DFT-r2SCAN run on near-interface V_O–H complex for Al-doped HfO2/SiO2 on Si(001), 0.5 Å into the amorphous SiO2 from interface 2, the first interface of SiO2 with HfO2 (remark: one site in one model; the passivant doesn't stay bonded at the defect; includes a wider rearrangement of the stack; not checked against measurements) finished: H binding energy (positive if bound) relative to interstitial H 2.4 Å into amorphous SiO2, Fermi level at the CBM of Si = -0.75 eV